Calculated properties

crystal & symmetry & system & functional & result \\
\hline
B2O3 & Cmcm & - & phonons at Γ and the response to a field (r²SCAN) & static dielectric constant used in AMSET 4.2; effective polar optical phonon energy 94 meV \\
trigonal Mg$_{3}$Se$_{4}$ & P-3m1, no. 164 & - & r²SCAN+rVV10 with the gap of HSE06, with independent particles & extinction coefficient κ of the film at a wavelength of 193 nm 1.66; 193 nm refractive index (RI) of the film 2.88 \\
monoclinic AgMg$_{2}$InSe$_{4}$ & Cm, no. 8 & - & r²SCAN's bands fitted to HSE06's (with spin-orbit coupling) & E$_{g}$ used (HSE06+SOC) 1.15 eV \\
cinnabar mercury telluride & P3$_{1}$21, no. 152 & (11-20) facet & r²SCAN+rVV10 & specific surface energy 0.35 J m⁻² \\
monoclinic W$_{3}$MoReC$_{5}$ & Pm, no. 6 & - & r²SCAN & E$_{f}$ -0.14 eV/atom \\
K4Mg3ZnAs4 & P-42m & temperature: 300 & r²SCAN & c-axis phonon thermal conductivity κ$_{ph}$ at T = 300 K (Boltzmann transport equation, r²SCAN meta-GGA) 1.28 W m-1 K-1 \\
cubic magnesium orthostannate & Fd-3m, no. 227 & temperature: 300 & Boltzmann equation in PET-MAD, on a structure that the potential relaxed and DFT didn't & average κ$_{L}$ at 300 K (MLIP, BTE) 24.03 W m-1 K-1; maximum directional lattice thermal conductivity κ$_{lat}$ at T = 300 K (BTE with MLIP force constants) 24.03 W m-1 K-1; lowest principal lattice thermal conductivity (LTC) at 300 K from a phonon BTE calculation with a machine learning potential (MLP) 24.03 W m-1 K-1; ratio of maximum to minimum directional lattice thermal conductivity at 300 K from the Boltzmann transport equation with a machine learning interatomic potential 1.00; isotopically pure mean κ$_{L}$ at 300 K (MLIP, BTE) 25.08 W m-1 K-1; mean frequency-normalised phonon linewidth at 300 K from MLIP-based Boltzmann transport 1.22 % \\
trigonal AcZrNbO$_{6}$ & P-31c, no. 163 & - & PBE0, of the electrons alone, at long wavelengths & n$_{max}$ − n$_{min}$ 0.163; refractive index 1.979 \\
MnGe2O6 & P42/mnm & - & r²SCAN & density ρ 5.88 g/cm³; decomposition energy (negative if stable) 6 meV/atom; atomisation energy per atom 4.99 eV/atom \\
tetragonal Fe$_{2}$CoCuBe$_{4}$ & P4/mmm, no. 123 & - & r²SCAN & maximum local magnetic moment 2.43 Bohr magnetons; saturation magnetisation μ_0M_s 0.00 T; magnitude of the spin polarisation P at the Fermi energy 0.00 %; energy of the lowest non-ferromagnetic order relative to the ferromagnetic state -8 meV per magnetic atom \\
triclinic Ta$_{2}$V$_{4}$O$_{9}$ & P-1, no. 2 & - & Boltzmann equation in r²SCAN+U & coherence fraction κ$_{C}$/κ$_{L}$ at 300 K (r2SCAN+U, BTE) 1.75 %; average frequency-normalised phonon broadening at 300 K from r2SCAN+U Boltzmann transport calculations 1.11 % \\
hexagonal HfZr & P-6m2, no. 187 & - & r²SCAN & transport spin polarization (negative if minority spins dominate) 0.00 %; smallest principal value of the plasma frequency tensor 3.80 eV; largest principal plasma frequency 4.00 eV; resistivity–MFP product 15.3 10⁻¹⁶ Ω m²; resistivity–mean free path product along the most favorable axis 14.7 10⁻¹⁶ Ω m²; ρλ figure of merit along the least favorable axis 15.6 10⁻¹⁶ Ω m² \\